When an atomically thin sheet of S2Se4Sn2Ti in C2/m, no. 12 (2-layer-thick film) is calculated with HSE06+D3, the cleavage energy is 0.24 J/m2.